Calculated properties

Within DFT-r2SCAN, the (11-20) facet of GaInO4Zn (R3m) (6.7 Å film) is found to have an E_surf of 1.21 J/m^2. The (11-20) facet of C2SiW (R3m) (4.7 Å film) was studied in PET-MAD-S 1.6 (machine-learned potential), where its E_surf equals 2.35 J/m^2. The (11-20) facet of As2In3Sb (P3m1) (6.6 Å film) was studied in MACE-MPA-0 (machine-learned potential), where its E_surf equals 0.43 J/m^2. The (1 0 0) facet of LaSbTe (P4/nmm) (4.4 Å film) was studied in DFT (LDA) (remark: doubtful: it includes the strain energy of another functional's geometry), where its E_surf equals 0.70 J/m^2.